Calculated properties

At the HSE06 on r²SCAN geometries level, an In atom (with a share of the trapped electrons; neighbours O at 2.21, 2.22, 2.34 and 2.64 Å; nearest metal Ga at 3.09 Å; 1.89 Å from the defect) at an O vacancy (charge 0; the missing O was bonded to 2 In and 1 Zn; nearest metals In at 1.9 Å, Zn at 2.3 Å, Zn at 2.6 Å, In at 2.7 Å and Zn at 3.2 Å) in amorphous mixed oxide of indium, gallium and zinc in the atomic proportions 2:1:2 (remark: such values missed their lab check, which had only other elements; a learned potential made the glass; it may ionize in a larger cell) shows a ¹¹⁵In C_Q of -211 MHz and an EFG tensor asymmetry of 0.31.

According to ωB97X-D3(BJ), the gas-phase ligand-exchange TS for Al(CH3)2Cl + SiH(CH3)3 → AlH(CH3)2 + SiCl(CH3)3 (S = 0 pathway) has an incipient Si–Cl bond distance of 2.44 Å and a Mayer bond order of the forming Si-Cl bond of 0.53.